{"formula": "CuMg₂As₂O₈", "sg": "P1̄", "xc": "r2SCAN+rVV10", "maximum spin magnetic moment on a single atom [μB]": 0.700}
{"formula": "BaSrLuBiO₆", "sg": "F4̄3m", "xc": "r2SCAN+D3(BJ)", "average volume per atom [Å^3/atom]": 15.1}
{"formula": "In₂S₂Te", "sg": "I4₁md", "xc": "WC", "effective mass of electrons [m0]": 0.21}
{"formula": "YAgS₂", "sg": "P4̄2₁m", "xc": "GW (G0W0@r2SCAN)", "calculated E_gap [eV]": 2.30}
{"formula": "V₄GaGe", "sg": "P4/mmm", "xc": "AM05", "average volume per atom [Å^3/atom]": 13.3}
{"formula": "Ca₂MgN₂", "sg": "C2/m", "case": "-0.5% biaxial strain in the (001) plane", "xc": "r2SCAN+D3(BJ)-ATM", "average volume per atom [Å^3/atom]": 17.0}
{"formula": "Ta₂NiAu", "sg": "P4mm", "xc": "DFT (r2SCAN)", "crystal density [g/cm^3]": 16.12, "average nearest-neighbor distance [Å]": 2.678, "a [Å]": 3.243, "cell parameter along the c axis [Å]": 6.048, "average Ta-site bond length (14 nearest neighbors) [Å]": 2.954}
{"formula": "CuAgHgSiSeTe₃", "sg": "P1", "case": "on the lattice of NaAgHgSiSeTe3", "xc": "DFT (PBEsol)", "lowest ω_opt(Γ) (< 0 if imaginary) [cm⁻¹]": 28.28}
{"formula": "NbPd₄", "sg": "I4/m", "xc": "DFT (PBEsol)", "remark": "without LO-TO splitting", "top zone-centre optical mode [cm⁻¹]": 202}
{"formula": "LiMgAs", "sg": "F4̄3m", "xc": "DFT (r2SCAN)", "average volume per atom [Å^3/atom]": 19.4}
{"formula": "HgSnZn₂Te₄", "sg": "I4̄", "xc": "HSE12+SOC", "calculated minimum vertical band gap [eV]": 1.603, "hole conductivity effective mass (directional harmonic mean) [m0]": 0.652}
{"formula": "Ni₃PtN", "sg": "Pm3̄m", "xc": "hybrid DFT (HSE06)", "electronic density of states near the Fermi level (within about 0.2 eV) [states/eV per atom]": 0.610, "shear modulus (VRH average) [GPa]": 102.5, "isotropic Young's modulus in the Voigt–Reuss–Hill (VRH) scheme [GPa]": 268.5, "stiffness matrix element C11 [GPa]": 410.5, "stiffness matrix element C12 [GPa]": 147.5, "stiffness matrix element C44 [GPa]": 86.74}